DFT results

r²SCAN run on Pt4Se3Br2 (I-4m2, tetragonal) finished: formation energy from the elements = -0.38 eV per atom
r²SCAN run on Sc2Hf2N2S3 (R-3m) finished: ρ = 6.66 g/cc, ΔE vs. competing phases = 61 meV atom⁻¹, cohesive energy (E_coh) = 6.38 eV per atom, density of states at the Fermi energy = 0.20 per eV per atom
r²SCAN run on hexagonal close-packed Al finished: magnetization M = 0.00 μ_B/atom
the Bethe-Salpeter equation (on r²SCAN's bands) run on La2O2Te (I4/mmm, tetragonal) finished: lowest singlet exciton binding energy from the Bethe–Salpeter equation = 0.278 eV, splitting between the lowest singlet and the lowest bright exciton = 0.000 meV, splitting between the lowest singlet and the first non-dark singlet = 0.000 meV, first bright exciton's total oscillator strength = 1.65 per nm³, lowest bright exciton oscillator strength for optimally polarised light = 2.5 per nm³, ΔEST = 35.6 meV
HSE06 run on TlOCl (Pmmn, orthorhombic) finished: theoretical bandgap energy = 1.86 eV
r²SCAN+rVV10 run on B1 LaBi finished: magnetization M = 0.00 μ_B/atom
r²SCAN run on Na2Hg3SnBi4 (Cm, monoclinic) finished: energy width of the hyperbolic regime = 0.00 eV, chroma = 2, CIE 1976 lightness (L*) = 78, a* value = -1, CIE b* = -1, total solar absorptance of a smooth, flat surface = 50 %
r²SCAN run on Zn4TeCl6 (F-43m) finished: formation energy from the elements = -1.22 eV per atom